Calculated properties

the gas-phase reaction SnHBr3 → SnBr3 + H / a collision-limit estimate on ωB97M(2)//PBE0-D3(BJ) (remark: not checked against measurements) / common logarithm of an upper bound on the high-pressure-limit rate constant in s⁻¹ at 200 °C: -14.7 / common logarithm of an upper bound on the high-pressure-limit rate constant in s⁻¹ at 300 °C: -9.2 / common logarithm of an upper bound on the high-pressure-limit rate constant in s⁻¹ at 400 °C: -5.3
the first transition state in the aqueous oxidation of the Si-H bond of SiF3-H by peracetic acid, 3 further explicit waters, etchant at 1 mol/L, multistep oxidation; at this point: Si-O forms and H transfer / ωB97M-V/SMD//B3LYP-D4 / Wiberg bond order between the central Si and the leaving H: 0.85 / charge of the central Si in Knizia's intrinsic atomic orbital scheme: 1.82 e / charge of the departing H atom in the intrinsic atomic orbital basis: -0.20 e / WBI(Si–O, forming): 0.23
wurtzite AlN doped with 2.08% B on the cation sites, cell and ions relaxed to zero stress, one Al47BN48 SQS cell, single ferroelectric domain / HSE06 hybrid DFT (remark: the same calculation in r2SCAN+rVV10 missed its lab check) / d33: 5.2 pm/V / d31: -2.1 pm/V / d15: -2.5 pm/V / piezoelectric strain coefficient d33,f of a laterally clamped film, along c: 3.94 pm/V
Si (Fd-3m, cubic), [111] tensile deformation with full transverse and shear relaxation / r2SCAN meta-GGA / dilatation at 1% applied strain in tension: 0.7 % / dilatation at 2.5% applied strain in tension: 1.7 % / dilatation at 5% applied strain in tension: 3.4 % / dilatation at 7.5% applied strain in tension: 5.3 % / dilatation at 10% applied strain in tension: 7.3 % / dilatation at 12.5% applied strain in tension: 9.4 %
non-crystalline SiO2 carrying 4.1 OH per nm² of surface, O atom (in C2H4O; bonded to C, and to Si of the surface; accepting an H bond from O) of reacted MeCHO (inserted into a surface Si-O bond), areal coverage of 0.69 per square nanometer / HSE06 ΔSCF on r2SCAN+rVV10 geometries (remark: its lab check passed, but had no case like this; one small patch, and a learned potential made the glass; the surface is metastable, as it has a lower form; other products may be lower) / BE(O 1s) relative to E_vac of the surface prior to adsorption (single-line experimental calibration): 538.38 eV / O 1s CLS relative to the substrate component: 0.21 eV
hydrogen-passivated germanium (001) surface with 2×1 periodicity, reaction H* + H* → H2(g) (recombinative desorption) at neighbouring atoms of two dimers in one row (Ge-H and Ge-H), surface supercell of 2.56 nm² / HSE06-D3(BJ)//r2SCAN+rVV10 with a ωB97M-V cluster correction (remark: not checked against measurements) / E_rxn to fully separated products: 1.80 eV
O vacancy with 2 added F atoms near the amorphous Al2O3/amorphous SiO2 interface, a-Al2O3 side of interface 1, d = 0.6 Å / HSE06 hybrid DFT (remark: one site in one model) / total spin magnetic moment (q = 0): 0.00 μB
the aqueous oxidation of the Ge-H bond of GeH(SiH3)F-H (a cluster model of SiGe) by peracetic acid, 3 further explicit waters, etchant at 1 mol/L, an alternative to the lowest path found, one-step oxidation / LC-ωPBE-D3(BJ)/SMD//B3LYP-D4 (remark: this method missed its lab check; ωB97M-V's barriers for Ge and SiGe are far above those from measured etch rates) / ΔG‡ at 25 °C (maximum rise in G from the reactants or any prior minimum): 153.8 kJ mol⁻¹
single Cu atom on suspended 1H-MoS2 monolayer with a 21.8° 5-7 tilt grain boundary having Mo-Mo bonds / r2SCAN+rVV10 (remark: this method missed its lab check) / binding energy at the most stable site, relative to the free atom (positive = bound): 3.89 eV / ETS − E_free atom for penetration through the sheet: -2.75 eV / E_f at the lowest-energy site (μ_Cu = bulk Cu): 0.25 eV / ΔETS for passing through the sheet (ref. bulk Cu): 1.39 eV / relative energy of the deepest site (zero: adatom on pristine sheet): -2.11 eV / ETS for penetration vs. adatom on the pristine sheet: -0.97 eV
(100) 180° domain wall in orthorhombic Pca21 HfO2, with the tetragonal pattern reversed and the polar layers in register, at -3% biaxial strain across the polar axis / r2SCAN+rVV10 (remark: not checked against measurements) / calculated bandgap energy (of a single domain, on the supercell's k-mesh): 4.89 eV / calculated bandgap energy (with the walls, on the supercell's k-mesh): 4.72 eV / VBM position relative to the single-domain VBM: 0.07 eV / conduction band edge relative to a single domain's: -0.10 eV
La10Si8O3 (P6/mmm, hexagonal), r2SCAN-relaxed structure / r2SCAN with spin–orbit coupling + Boltzmann transport with a constant mean free path (remark: not checked against measurements) / transverse orbital magnetoresistance Δρ/ρ at Bλ = 100 T nm (averaged over three axes): 5.5 % / transverse orbital magnetoresistance Δρ/ρ at Bλ = 1000 T nm (averaged over three axes): 110 % / orbital contribution to the longitudinal magnetoresistance at Bλ = 100 T nm, averaged over x, y and z: 3.1 % / orbital contribution to the longitudinal magnetoresistance at Bλ = 1000 T nm, averaged over x, y and z: 35 %
bond cleavage in Mo(NH2)F4* yielding Mo(NH2)F3* and F* on the Mo/N-terminated (001) facet of β-phase Mo2N / rev-vdW-DF2 (remark: this method missed its lab check) / energy barrier for the surface reaction from the adsorbed initial state: 0.84 eV
oxygen vacancy in TaN(001)/a-HfO2/TaN(001) stack with oxygen content raised by 4.8 atoms per nm², in a-HfO2, 6.1 Å from the outermost atomic plane of the electrode at interface 2, coordinated by 3 Hf, 8.0×10¹³ cm⁻² / LAK (remark: one site in one model; includes a wider rearrangement of the stack; a lone defect's would differ; not checked against measurements) / defect formation energy, EF set by the metal electrode, μ from the total energy of the O2 molecule: 4.96 eV / E_scav(O), this site → pre-existing V_N in the electrode (negative = exothermic): 3.32 eV / O transfer energy from this site to the nearer interface (negative = favourable): 2.07 eV
MoP (P-6m2, hexagonal), point defect Co_i / r2SCAN meta-GGA / Co Bader charge: -0.47 e / local magnetic moment on Co: 0.0 μB / Ω_rel: 11.7 Å^3 / nearest Co–P separation: 2.02 Å / nearest Co–Mo separation: 2.54 Å
reaction W((CH3)3CN)* + O* → W(CH3C(CH2)(CH3)N)* + OH* on W(110) / harmonic transition-state theory on r2SCAN+rVV10//rev-vdW-DF2 (remark: the same calculation in rev-vdW-DF2 missed its lab check on barriers; the barrier may be far too high, as the path may not begin at the reactant's lowest pose) / log10 of the reverse rate constant in s⁻¹ at 300 °C, per site at unit coverages: 3.6
am-InGaZnO4, O atom (bonded to 1 In and 2 Ga; to 2 In and 2 Ga without the defect; 3.62 Å from the defect) at interstitial H (charge +1; as a hydroxyl; nearest metals Zn at 2.2 Å, Zn at 2.4 Å, Zn at 2.7 Å, In at 2.7 Å and In at 2.9 Å) / LAK on r2SCAN geometries (remark: such values missed their lab check; a learned potential made the glass) / ¹⁷O QCC (C_Q): -3.14 MHz